Simulation summary

AgInSTe in Cc / HSE06 / theoretical smallest direct gap: 1.164 eV
HgZn3STe3 in P3m1, (11-20) surface, 10.6 Å film / HSE12s / theoretical smallest direct gap: 1.939 eV
Tl$_2$TeCl$_2$Br$_4$ in C2/m, (1 1 0) facet, film 11.9 angstroms in thickness / WC / theoretical smallest direct gap: 2.559 eV
SrHN in Cmcm, (0 1 0) facet, film 12.6 angstroms in thickness / LDA / theoretical smallest direct gap: 0.663 eV